{"compound": "SiH2(GeH3)-H + H2O2 reaction (aqueous Si-H oxidation, cluster model of SiGe)", "system": "microsolvated by 3 additional H2O, c(etchant) = 1 mol/L, oxidation in multiple steps", "method": "DLPNO-CCSD(T)/CBS//B3LYP-D4 plus ωB97M-V/SMD solvation", "remark": "this method missed its lab check", "ΔG_RC relative to isolated reactants (T = 25 °C) [kJ mol⁻¹]": 30.7, "ΔG(separated reactants → intermediate adduct) at 25 °C [kJ mol⁻¹]": 118.3, "G_rel of TS2 (H–O formation, Si–H and O–O scission, 25 °C, zero at isolated reactants) [kJ mol⁻¹]": 140.9, "relative free energy of the product complex (PC) at 25 °C, with the sum of the isolated reactants set to zero [kJ mol⁻¹]": -399.6}
{"compound": "amorphous In-Ga-Zn-O (In:Ga:Zn = 5:1:6)", "system": "O atom (bonded to 1 In and 2 Zn at 1.97 to 2.09 Å), quenched sample no. 3, free of defects", "method": "r²SCAN with semicore states", "remark": "such values missed their lab check; a learned potential made the glass; the sign means little, as η is near 1", "¹⁷O quadrupolar coupling constant C_Q [MHz]": 2.52}